{"compound": "(112̄0)-oriented AuGaS₂ surface", "space_group": "R3̄m", "system": "5.4 Å film", "method": "optPBE-vdW", "remark": "doubtful: the cell's symmetry or starting geometry may have kept it from a lower structure", "VBM depth below vacuum [eV]": 6.11}
{"compound": "(110)-oriented Ca₂Ge₃O₈ surface", "space_group": "C2/m", "system": "15.4 Å film", "method": "OFR2", "VBM depth below vacuum [eV]": 6.62}
{"compound": "(100)-oriented InAl₂P₂As surface", "space_group": "I4̄m2", "system": "4.0 Å film", "method": "r2SCAN+D4", "VBM depth below vacuum [eV]": 5.75}
{"compound": "(110)-oriented Pb₃SnSe₄ surface", "space_group": "P4/mmm", "system": "12.1 Å film", "method": "DFT (PBEsol)", "VBM depth below vacuum [eV]": 4.24}
{"compound": "(110)-oriented Cs₂NaTiCl₆ surface", "space_group": "Fm3̄m", "system": "10.9 Å film", "method": "r2SCAN meta-GGA", "VBM depth below vacuum [eV]": 4.60}
{"compound": "Cd5SSeTe3", "space_group": "Cm", "system": "(010) surface, 4.4 Å film", "method": "HISS", "VBM depth below vacuum [eV]": 6.37}
{"compound": "Rb2AgBiCl6", "space_group": "I4/m", "system": "(100) surface, 11.0 Å film", "method": "HISS", "VBM depth below vacuum [eV]": 7.05}
{"compound": "(001)-oriented NaIn₂I₃ surface", "space_group": "Immm", "system": "21.5 Å film", "method": "DFT (PBEsol)", "VBM depth below vacuum [eV]": 4.73}
{"compound": "(010)-oriented BeZnS₂ surface", "space_group": "Pmc2₁", "system": "18.8 Å film", "method": "HSE06 hybrid DFT", "VBM depth below vacuum [eV]": 6.62}
{"compound": "(010)-oriented Mg₂CdS₂Se surface", "space_group": "Cmc2₁", "system": "7.1 Å film", "method": "DFT-LDA", "VBM depth below vacuum [eV]": 6.41}
{"compound": "Mg2NF", "space_group": "I41/amd", "system": "(001) surface, 5.0 Å film", "method": "WC", "VBM depth below vacuum [eV]": 3.88}
{"compound": "(001)-oriented CsF₂ surface", "space_group": "I4/mmm", "system": "14.2 Å film", "method": "r2SCAN meta-GGA", "VBM depth below vacuum [eV]": 7.41}
{"compound": "(112̄0)-oriented B₄P₂AsSb surface", "space_group": "R3m", "system": "8.4 Å film", "method": "DFT-LDA", "VBM depth below vacuum [eV]": 5.24}
{"compound": "SnPtSSe₃", "space_group": "Cm", "system": "2D sheet, 2 layers", "method": "TASK", "remark": "doubtful", "VBM depth below vacuum [eV]": 6.00}
{"compound": "(110)-oriented Sr₂Sc₂O₅ surface", "space_group": "C2/m", "system": "7.7 Å film", "method": "r2SCAN meta-GGA", "VBM depth below vacuum [eV]": 4.01}
{"compound": "InGa₅TeSe₅", "space_group": "Cm", "system": "2D sheet, 2 layers", "method": "PBEsol+D3", "remark": "doubtful", "VBM depth below vacuum [eV]": 5.12}
{"compound": "(112̄0)-oriented ordered Ga₀.₇₅Al₀.₂₅As surface", "space_group": "P3m1", "system": "8.0 Å film", "method": "DFT (PBEsol)", "VBM depth below vacuum [eV]": 5.30}
{"compound": "BaYNO", "space_group": "Pca21", "system": "(100) surface, 10.7 Å film", "method": "HSE06 hybrid DFT", "VBM depth below vacuum [eV]": 3.11}
{"compound": "Cd3Hg2Se5", "space_group": "R3m", "system": "(11-20) surface, 6.5 Å film", "method": "DFT (PBEsol)", "VBM depth below vacuum [eV]": 5.46}
{"compound": "InTaOBr₄", "space_group": "C2", "system": "2D sheet, 1 layer", "method": "r2SCAN+rVV10", "VBM depth below vacuum [eV]": 6.36}
{"compound": "(100)-oriented YNbN₂ surface", "space_group": "Pnma", "system": "5.6 Å film", "method": "AM05", "VBM depth below vacuum [eV]": 3.34}
{"compound": "InBiS", "space_group": "C2/m", "system": "sheet, 5 layers", "method": "optB88-vdW", "VBM depth below vacuum [eV]": 4.98}
{"compound": "(100)-oriented GaAl₄PSb₄ surface", "space_group": "Imm2", "system": "6.4 Å film", "method": "TASK", "VBM depth below vacuum [eV]": 5.27}
{"compound": "CaTlTeI", "system": "sulfur substituting for iodine (SI) in a sheet, 1 in 9", "method": "HSE06 hybrid DFT", "remark": "doubtful", "VBM depth below vacuum [eV]": 6.39}
{"compound": "(110)-oriented TaRuO₄ surface", "space_group": "I4₁md", "system": "9.6 Å film", "method": "HSE06 hybrid DFT", "VBM depth below vacuum [eV]": 7.28}
{"compound": "ordered WSe₀.₅Te₁.₅", "space_group": "P2/m", "system": "2D sheet, 4 layers", "method": "DFT-LDA", "VBM depth below vacuum [eV]": 4.73}
{"compound": "(110)-oriented HgSb₂ surface", "space_group": "I4₁/amd", "system": "4.1 Å film", "method": "r2SCAN+SOC", "VBM depth below vacuum [eV]": 4.41}
{"compound": "Cd2SeTe", "space_group": "I-42d", "system": "(110) surface, 4.4 Å film", "method": "HSE06 hybrid DFT", "VBM depth below vacuum [eV]": 6.08}
{"compound": "(010)-oriented double perovskite LiLa₂SbO₆ surface", "system": "5.7 Å film", "method": "r2SCAN meta-GGA", "VBM depth below vacuum [eV]": 5.64}
{"compound": "YHBrI", "system": "2D sheet", "method": "HISS", "remark": "doubtful", "VBM depth below vacuum [eV]": 7.09}
{"compound": "(010)-oriented GaAl₃P₂Sb₂ surface", "space_group": "Cm", "system": "8.2 Å film", "method": "r2SCAN meta-GGA", "VBM depth below vacuum [eV]": 5.41}
{"compound": "(100)-oriented Hg₂SiS₄ surface", "space_group": "I4̄2m", "system": "8.7 Å film", "method": "r2SCAN meta-GGA", "VBM depth below vacuum [eV]": 6.48}